{"compound": "α-aluminum oxide", "space_group": "R3̄c, No. 167", "system": "Y-for-Al substitution complexed with a C-for-Al substitution, charge +2, spin 1/2, about C1 symmetry", "method": "DD-PBE0 on HSE06 geometries", "net unpaired spin on all aluminum atoms combined [electrons]": -0.02, "net unpaired spin on all carbon atoms combined [electrons]": 0.00, "net unpaired spin on all oxygen atoms combined [electrons]": 1.02, "net unpaired spin on all yttrium atoms combined [electrons]": 0.00}